Calculated properties

LiZn in Pm-3m, (110) surface, 10.7 Å film | PBE+D3(BJ) | vacuum work function: 3.54 eV
nickel trialuminide (NiAl₃) in Cmmm, no. 65, cadmium at the aluminum position (next to 10 Al and 2 Ni), 1/24 substitution | PBEsol | substitutional energy: 0.93 eV
NiAs-type nickel bismuthide | PBEsol | calculated bandgap: 0.00 eV [observed: band gap = 0 eV (B8_1, a metal, no gap)]
LiAg in P6₃/mmc, no. 194, (10-10) surface, slab thickness = 7.6 Å | PBE | vacuum work function: 3.40 eV